First-principles data

Q: What does WC give for Ag1 Au1 Sc1 [I4mm, No. 107]?
A: The density of states within about 0.2 eV of the Fermi energy is 0.379 states/eV per atom and the avg. Fermi velocity vF is 5.386 10⁵ m/s.

Q: What does DFT-r2SCAN give for La1 Se1 Te1 Y1 [R3m, No. 160]?
A: The density of states within about 0.2 eV of the Fermi energy is 0.424 states/eV per atom, the avg. Fermi velocity vF is 4.250 10⁵ m/s, the Drude ħω_p (rms average over x, y and z) is 2.834 eV, the Drude plasma frequency for light polarized in the basal plane is 3.257 eV, the intraband plasma energy for polarisation parallel to the c axis is 1.699 eV and the orientation-averaged ρλ product is 32.92 10⁻¹⁶ Ω m².

Q: What does WC give for Pt5Pb [Cmmm] (on the lattice of Pt5Ga)?
A: The density of states within about 0.2 eV of the Fermi energy is 0.861 states/eV per atom.

Q: What does WC give for Mo1 Si2 V1 [Pmm2, No. 25] (with the lattice vectors of TiMoSi2)?
A: The density of states within about 0.2 eV of the Fermi energy is 0.754 states/eV per atom and the avg. Fermi velocity vF is 4.066 10⁵ m/s.

Q: What does DFT-HSE06 give for In4SbAs3 [Pm-3m] (remark: doubtful: the k-mesh, or the interpolation on it, may be too coarse)?
A: The density of states within about 0.2 eV of the Fermi energy is 0.362 states/eV per atom.

Q: What does r2SCAN+rVV10 give for N1 S3 Sc4 [Cmmm, No. 65] (with the lattice vectors of Sc4BS3)?
A: The density of states within about 0.2 eV of the Fermi energy is 0.396 states/eV per atom.

Q: What does vdW-DF3-opt2 give for Al1 Ga2 P1 Sb2 [P3m1, No. 156] ((10-10) plane strained biaxially by +2%)?
A: The density of states within about 0.2 eV of the Fermi energy is 0.048 states/eV per atom.

Q: What does SCAN give for Co1 Hf1 Ni1 Si3 [R3m, No. 160] ((0001) plane strained biaxially by -1%)?
A: The density of states within about 0.2 eV of the Fermi energy is 0.315 states/eV per atom.

Q: What does DFT-HSE06 give for Nb1 Pd2 [Cmcm, No. 63] (with the lattice vectors of NbNi2)?
A: The density of states within about 0.2 eV of the Fermi energy is 0.550 states/eV per atom.

Task: estimate the r2SCAN+rVV10 result for B3 V1 [R-3m, No. 166].
Answer: density of states within about 0.2 eV of the Fermi energy 0.332 states/eV per atom

Q: What does LDA+SOC give for Sn2Si3C4Ge [P3m1] (-0.5% uniaxial strain along [11-20])?
A: The density of states within about 0.2 eV of the Fermi energy is 0.106 states/eV per atom.

Q: What does DFT (LDA) give for Lu2 P1 Ru1 [Amm2, No. 38]?
A: The density of states within about 0.2 eV of the Fermi energy is 0.496 states/eV per atom and the avg. Fermi velocity vF is 3.610 10⁵ m/s.

Task: estimate the GAM result for Ga4N3Sb [Pm].
Answer: density of states within about 0.2 eV of the Fermi energy 0.200 states/eV per atom

Q: What does DFT-PBEsol give for Y3NiZn2Al3 [P-62m]?
A: The density of states within about 0.2 eV of the Fermi energy is 0.685 states/eV per atom.

Task: estimate the r2SCAN+SOC result for Al1 Ga1 In2 S4 [I-42m, No. 121].
Answer: density of states within about 0.2 eV of the Fermi energy 0.036 states/eV per atom

Q: What does DFT (LDA) give for Al6 Cu1 Ge2 [P-62m, No. 189]?
A: The density of states within about 0.2 eV of the Fermi energy is 0.380 states/eV per atom.